Relaxed structures from a DFT study of atomic H adsorbed on Si-terminated Mo3Si(110) precovered with 14.8 F per nm²

They can include metastable forms and reference structures, such as a clean host or a free molecule. Learned potentials proposed many of the starting structures, and made any amorphous part.

A slab (F20HMo48Si24), relaxed in rev-vdW-DF2 with the first 32 atoms held:
93
Lattice="11.9807 0 0 -3.9936 11.2955 0 0 0 22.5" pbc="T T F"
Si 5.99 0 6
Si 9.984 1.412 6
Si 1.997 2.824 6
Si 5.99 4.236 6
Si -1.997 5.648 6
Si 1.997 7.06 6
Si 5.99 8.472 6
Si -1.997 9.884 6
Mo 0.499 0.706 6.865
Mo 3.494 0.706 6.865
Mo -0.499 3.53 6.865
Mo 8.486 3.53 6.865
Mo 4.493 6.354 6.865
Mo 7.488 6.354 6.865
Mo 0.499 9.178 6.865
Mo 3.494 9.178 6.865
Mo 7.987 0.706 7.729
Mo 5.99 2.118 7.729
Mo 3.994 3.53 7.729
Mo 1.997 4.942 7.729
Mo 0 6.354 7.729
Mo -1.997 7.766 7.729
Mo 7.987 9.178 7.729
Mo 5.99 10.589 7.729
Mo 1.498 2.118 8.594
Mo 10.483 2.118 8.594
Mo 6.489 4.942 8.594
Mo 9.485 4.942 8.594
Mo 2.496 7.766 8.594
Mo 5.491 7.766 8.594
Mo -1.498 10.589 8.594
Mo 1.498 10.589 8.594
Si 0.013 0.004 9.447
Si 4.001 1.434 9.417
Si 7.965 2.827 9.432
Si 0.022 4.232 9.432
Si 3.986 5.626 9.416
Si 7.974 7.055 9.447
Si 0.009 8.453 9.403
Si 3.984 9.903 9.404
Mo -2.54 9.127 10.295
Mo 6.533 9.228 10.294
Mo 9.446 0.647 10.396
Mo 6.522 0.769 10.37
Mo 5.461 3.485 10.401
Mo 2.527 3.574 10.402
Mo 1.466 6.291 10.37
Mo -1.459 6.413 10.396
Mo 9.984 3.53 11.028
Mo -0.085 2.082 11.132
Mo 8.072 4.978 11.131
Mo 4.004 7.758 11.062
Mo -0.011 10.597 11.061
Mo 1.978 0.733 11.173
Mo 6.009 6.326 11.173
Mo 1.997 9.177 11.155
Mo 4.454 1.893 11.968
Mo 7.519 2.239 11.99
Mo 0.471 4.821 11.991
Mo 3.533 5.166 11.969
Mo -0.43 7.981 11.954
Mo 4.423 10.376 11.954
Mo 8.421 7.815 12.051
Mo 7.553 10.541 12.051
Si 5.892 8.395 12.789
Si -1.899 9.96 12.789
Si 2.034 7.647 13.204
Si 1.959 10.708 13.204
Si 10.542 1.765 13.306
Si 9.426 5.295 13.306
H 7.988 9.178 13.277
Si 1.911 1.981 13.362
Si 6.075 5.078 13.361
F 5.887 1.117 13.552
F 2.099 5.942 13.552
F 8.881 1.738 13.686
F 1.411 3.549 13.707
F 6.577 3.511 13.706
F -0.894 5.322 13.686
F 3.515 2.268 13.909
F 4.472 4.789 13.911
F 0.462 7.67 13.936
F 3.531 10.684 13.937
F 10.822 0.233 13.96
F 9.145 6.827 13.961
F 5.767 8.337 14.399
F -1.773 10.019 14.4
F 2.888 8.05 14.497
F 1.103 10.305 14.496
F 10.996 2.639 14.566
F 8.971 4.419 14.564
F 1.378 1.267 14.685
F 6.608 5.793 14.684

A slab (F20HMo48Si24), relaxed in rev-vdW-DF2 with the first 32 atoms held:
93
Lattice="11.9807 0 0 -3.9936 11.2955 0 0 0 22.5" pbc="T T F"
Si 5.99 0 6
Si 9.984 1.412 6
Si 1.997 2.824 6
Si 5.99 4.236 6
Si -1.997 5.648 6
Si 1.997 7.06 6
Si 5.99 8.472 6
Si -1.997 9.884 6
Mo 0.499 0.706 6.865
Mo 3.494 0.706 6.865
Mo -0.499 3.53 6.865
Mo 8.486 3.53 6.865
Mo 4.493 6.354 6.865
Mo 7.488 6.354 6.865
Mo 0.499 9.178 6.865
Mo 3.494 9.178 6.865
Mo 7.987 0.706 7.729
Mo 5.99 2.118 7.729
Mo 3.994 3.53 7.729
Mo 1.997 4.942 7.729
Mo 0 6.354 7.729
Mo -1.997 7.766 7.729
Mo 7.987 9.178 7.729
Mo 5.99 10.589 7.729
Mo 1.498 2.118 8.594
Mo 10.483 2.118 8.594
Mo 6.489 4.942 8.594
Mo 9.485 4.942 8.594
Mo 2.496 7.766 8.594
Mo 5.491 7.766 8.594
Mo -1.498 10.589 8.594
Mo 1.498 10.589 8.594
Si 0.004 0.008 9.447
Si 3.984 1.435 9.429
Si 7.966 2.825 9.405
Si 0.008 4.247 9.421
Si 3.978 5.632 9.419
Si 8.004 7.05 9.412
Si 0.01 8.446 9.432
Si 3.992 9.869 9.449
Mo 9.456 0.648 10.277
Mo 6.523 9.238 10.294
Mo 6.53 0.763 10.39
Mo 5.439 3.481 10.37
Mo 2.523 3.578 10.397
Mo 1.459 6.309 10.398
Mo -1.46 6.405 10.379
Mo -2.528 9.124 10.387
Mo -0.002 10.592 11.022
Mo 2.001 0.628 11.123
Mo 9.989 3.493 11.07
Mo 5.981 6.374 11.065
Mo 1.995 9.262 11.128
Mo 0.027 2.099 11.178
Mo 7.972 4.917 11.173
Mo 3.952 7.759 11.169
Mo 8.28 7.663 11.944
Mo 4.387 2.057 11.99
Mo 7.673 2.217 11.96
Mo 0.286 4.839 11.961
Mo 3.69 5.041 11.971
Mo -0.391 7.865 11.991
Mo 4.549 10.558 12.02
Mo 7.452 10.646 12.044
Si 10.021 1.4 12.821
Si 5.857 8.45 12.826
H 7.58 8.949 13.041
Si 6.572 4.459 13.238
Si 9.425 5.393 13.199
Si -1.845 10.594 13.333
Si 1.878 10.642 13.301
Si 1.223 2.511 13.369
Si 2.74 7.415 13.361
F 4.932 3.972 13.548
F -0.926 5.921 13.525
F 5.362 0.93 13.665
F 2.875 2.575 13.69
F 1.094 7.356 13.706
F -1.359 9.008 13.695
F 7.097 2.975 13.946
F 0.961 4.124 13.905
F 3.025 5.812 13.91
F 8.894 6.871 13.901
F 3.414 10.868 13.966
F -3.347 10.51 14.068
F 10.046 1.684 14.415
F 5.855 8.129 14.41
F 2.923 0.027 14.531
F 9.364 4.465 14.503
F 6.651 5.397 14.531
F 1.186 9.931 14.555
F 0.757 1.802 14.717
F 3.219 8.162 14.686

A slab (F20HMo48Si24), relaxed in rev-vdW-DF2 with the first 32 atoms held:
93
Lattice="11.9807 0 0 -3.9936 11.2955 0 0 0 22.5" pbc="T T F"
Si 5.99 0 6
Si 9.984 1.412 6
Si 1.997 2.824 6
Si 5.99 4.236 6
Si -1.997 5.648 6
Si 1.997 7.06 6
Si 5.99 8.472 6
Si -1.997 9.884 6
Mo 0.499 0.706 6.865
Mo 3.494 0.706 6.865
Mo -0.499 3.53 6.865
Mo 8.486 3.53 6.865
Mo 4.493 6.354 6.865
Mo 7.488 6.354 6.865
Mo 0.499 9.178 6.865
Mo 3.494 9.178 6.865
Mo 7.987 0.706 7.729
Mo 5.99 2.118 7.729
Mo 3.994 3.53 7.729
Mo 1.997 4.942 7.729
Mo 0 6.354 7.729
Mo -1.997 7.766 7.729
Mo 7.987 9.178 7.729
Mo 5.99 10.589 7.729
Mo 1.498 2.118 8.594
Mo 10.483 2.118 8.594
Mo 6.489 4.942 8.594
Mo 9.485 4.942 8.594
Mo 2.496 7.766 8.594
Mo 5.491 7.766 8.594
Mo -1.498 10.589 8.594
Mo 1.498 10.589 8.594
Si 0.013 0.004 9.448
Si 4.001 1.433 9.416
Si 7.966 2.827 9.431
Si 0.021 4.233 9.431
Si 3.986 5.626 9.416
Si 7.973 7.056 9.448
Si 0.009 8.453 9.403
Si 3.984 9.902 9.404
Mo -2.54 9.127 10.294
Mo 6.533 9.228 10.296
Mo 9.446 0.647 10.396
Mo 6.521 0.769 10.37
Mo 5.46 3.486 10.401
Mo 2.527 3.575 10.401
Mo 1.466 6.291 10.369
Mo -1.459 6.413 10.396
Mo 9.984 3.53 11.028
Mo -0.084 2.083 11.129
Mo 8.071 4.977 11.13
Mo 4.004 7.758 11.061
Mo -0.012 10.597 11.062
Mo 1.978 0.735 11.174
Mo 6.009 6.325 11.175
Mo 1.996 9.177 11.157
Mo 4.457 1.894 11.968
Mo 7.514 2.24 11.991
Mo 0.472 4.821 11.99
Mo 3.53 5.167 11.968
Mo 8.421 7.813 12.05
Mo -0.431 7.981 11.954
Mo 4.422 10.376 11.953
Mo 7.555 10.541 12.052
Si 5.891 8.395 12.79
Si -1.902 9.96 12.787
Si 2.029 7.649 13.205
Si 1.961 10.709 13.204
Si 10.539 1.767 13.301
Si 9.429 5.294 13.302
H 7.929 9.159 13.276
Si 1.915 1.98 13.364
Si 6.072 5.083 13.365
F 5.892 1.121 13.55
F 2.094 5.941 13.549
F 8.88 1.737 13.685
F 1.412 3.548 13.704
F 6.573 3.514 13.706
F -0.893 5.323 13.686
F 3.517 2.27 13.911
F 4.469 4.793 13.912
F 0.459 7.673 13.939
F 3.531 10.683 13.938
F 10.823 0.237 13.959
F 9.146 6.826 13.957
F 5.761 8.338 14.401
F -1.781 10.017 14.399
F 2.887 8.049 14.498
F 1.102 10.31 14.496
F 10.996 2.643 14.559
F 8.969 4.42 14.561
F 1.379 1.268 14.687
F 6.608 5.795 14.688
